tetragonal (P42/nmc) HfO2 with Sr on 3.12% of the cation sites and compensating vacancies on 1.56% of the O sites, stress-free, one quasi-random Hf31SrO63 cell; r2SCAN+rVV10 (remark: the tetragonal cell is distorted, and is tetragonal only on average); average Bader charge of Sr 1.60 e; average Bader charge of Hf 2.73 e; average Bader charge of O -1.37 e